| crystal | space group | system | theory | d_min(Pd–P), q = +2 [angstrom] | Pd off-site displacement, q = +2 [angstrom] | d_min(Pd–P), q = -2 [angstrom] | Pd off-site displacement, q = -2 [angstrom] | d_min(Pd–P), q = -3 [angstrom] | Pd off-site displacement, q = -3 [angstrom] |
|---|---|---|---|---|---|---|---|---|---|
| cubic AlGa3P4 | P-43m | Pd(Al) defect, an ordered alloy | DFT (r2SCAN) | 2.34 | 0.08 | 2.34 | 0.02 | 2.32 | 0.02 |